First-principles data

## a-InZnO (In:Zn = 2:1), O atom (bonded to 3 In and 1 Zn at 1.96 to 2.30 Å), pristine, quenched model 5
r2SCAN results
remark: such values missed their lab check; a learned potential made the glass; the sign means little, as η is near 1
quadrupole coupling C_Q of ¹⁷O: 1.73 MHz
field-gradient asymmetry η: 0.91

## amorphous In-Ga-Zn-O (In:Ga:Zn = 1:4:1), O atom (bonded to 1 In and 2 Ga at 1.85 to 2.27 Å), pristine, quenched model 3
HSE06 on r2SCAN geometries results
remark: such values missed their lab check; a learned potential made the glass; the sign means little, as η is near 1
quadrupole coupling C_Q of ¹⁷O: -6.37 MHz

## a-InGaO (In:Ga = 2:1), O atom (bonded to 1 In and 2 Ga; 3.27 Å from the defect) at interstitial H (charge -1; as a hydroxyl; nearest metals In at 2.5 Å, Ga at 2.7 Å, In at 2.8 Å, In at 2.8 Å and Ga at 2.9 Å)
LAK on r2SCAN geometries results
remark: such values missed their lab check; a learned potential made the glass; it may ionize in a larger cell; metals trap two of the electrons, and in HSE06 such forms are almost never as stable as charge +1; includes a lasting rearrangement of the glass
quadrupole coupling C_Q of ¹⁷O: 5.05 MHz

## amorphous In-Ga-Zn-O (In:Ga:Zn = 1:3:2), O atom (bonded to 3 Ga; 3.07 Å from the defect) at an O vacancy (charge 0; the missing O was bonded to 3 Ga; nearest metals Ga at 1.6 Å, Ga at 2.5 Å, Zn at 2.6 Å, Ga at 2.6 Å and Ga at 3.3 Å)
r2SCAN results
remark: such values missed their lab check; a learned potential made the glass
quadrupole coupling C_Q of ¹⁷O: 5.54 MHz
field-gradient asymmetry η: 0.49